Computed values

Mn3PtS8 (R-3m), sheet, 2 layers by PBEsol+DMFT → max. long-lived d moment (PM state) 3.191 μ_B, maximum equal-time d-shell moment 3.419 μ_B
P8SSe11 (P1, #1) by HSE06+D3 → ΔH_mix relative to P2S3 (P21/c) and P2Se3 (P21/c) -0.670 meV per atom
Nb3Hf2VGeSi2 (Amm2) by r2SCAN → volume 16.9 Å³/atom
NiY2Zn7 (P-4m2, #115), neutral vacant zinc site (site 5 of 5), 30 atoms/cell by r2SCAN → mean outward displacement of first-shell atoms from the defect site -0.345 angstrom, maximum atomic displacement in the host lattice 0.719 angstrom
C2CrN4Ti5 (P1, #1) by LDA → density of states N(E) averaged over approximately E_F ± 0.4 eV 0.503 states/eV per atom, maximum site-projected spin moment 0.000 μ_B
RhTaZr2(110) surface (P4/mmm, #123), slab thickness = 7.0 Å by r2SCAN → WF 4.06 eV
Al3CdPd12 (Im-3m, #229) by mBEEF → density of states N(E) averaged over approximately E_F ± 0.4 eV 0.737 states/eV per atom
AgCsS3(001) surface (C2/c, #15), slab thickness = 10.3 Å by r2SCAN+D3(BJ) → CBM depth below vacuum 2.95 eV